Calculated properties

NaVO3·H2O in Pna2_1, #33 by an optimally tuned hybrid → calculated electronic band gap 5.64 eV
NaC6 in R-3m, #166 by r2SCAN+rVV10 → crystal density 2.20 g/cm³, cohesive energy Ec 6.75 eV atom⁻¹, DOS at the Fermi level 0.22 per eV per atom
InVO4 in Cmcm by r2SCAN+rVV10 → total magnetic moment per atom 0.00 Bohr magnetons per atom
AgTl3O2F4 in P2_1/m, #11 by HSE06 hybrid DFT → calculated electronic band gap 1.43 eV
Sr2BaSiO5 in I4/mcm, #140 by a learned potential, on slabs that it relaxed and DFT didn't → mean surface energy γ of the equilibrium morphology (slabs relaxed by ML force field, not by DFT) 1.17 J/m2, relative area of the predominant {hkl} family on the equilibrium crystal shape (ECS), from MLIP-optimized slabs without DFT reoptimization 48 %, equilibrium morphology flatness from MLFF-optimised slabs without DFT re-optimisation 1, elongation of the Wulff construction from slabs optimized with a machine learning interatomic potential but not with DFT 1.09, sphericity of the equilibrium crystal shape from slabs relaxed with a machine-learning potential rather than DFT 0.94
NbTlOBr4 in C2, #5, (100) surface plane by band alignment in G0W0 (on r2SCAN's bands) → ionisation energy of the most stable surface (G₀W₀) 7.83 eV, G0W0 electron affinity 5.30 eV
SiC: 4H-SiC with 3 Si added and 2 C removed, structure 28c44c by PBEsol → energy relative to the starting structure -2.02 eV
TiN on nitride planes Al·Al·Al·Al·Al·Al·Al·Al·Al·Al on GaN at −1.3% strain, In in channel plane 2 by DFT (PBEsol) (remark: planes in order from the GaN) → carrier density per unit area 21.8 10¹²/cm², mean barrier height ⟨ΦB⟩ 1.87 eV, minimum nitride-plane buckling Δz_min 0.58 angstrom, 2DEG depth 3.59 angstrom, subband energy separation 0.962 eV